Q: What does DFT-r2SCAN give for monoclinic SnSi3GeC3 [Cm, monoclinic]?
A: The mean distance from Ge to its 4 nearest neighbours is 2.040 Å and the mean distance from C to its 4 nearest neighbours is 2.036 Å.

Q: What does DFT-r2SCAN give for monoclinic ordered Ge1.5Si1.5N4 [Pm, monoclinic]?
A: The mean distance from Ge to its 4 nearest neighbours is 1.815 Å.

Task: estimate the DFT-PBE result for Si8GeC7 [Pm].
Answer: mean distance from Ge to its 4 nearest neighbours 2.054 Å and mean distance from C to its 4 nearest neighbours 1.922 Å

Task: estimate the DFT-PBE result for tetragonal HfZrSiGeO8 [I-4m2, tetragonal] (remark: doubtful).
Answer: mean distance from Ge to its 4 nearest neighbours 1.766 Å